First-principles data

1. Ta$_2$NbVC$_3$ (space group No. 160): DFT (PBE) (remark: doubtful: it includes the strain energy of another functional's geometry) ΔE$_f$ -0.6 eV per atom